First-principles data

DFT-HSE06 run on Rb3AsTeSeS2 (Pnma, orthorhombic) finished: formation enthalpy = -0.88 eV atom⁻¹
DFT-r2SCAN run on Ta3Si (P42/n, tetragonal) finished: mass per unit volume = 14.12 g/cc, energy relative to competing phases = -22 meV/atom, cohesive energy E_c = 7.62 eV atom⁻¹, density of states at the Fermi energy = 0.49 per eV per atom [lab value: density 14.11 g/cm³ (PTi3 type)]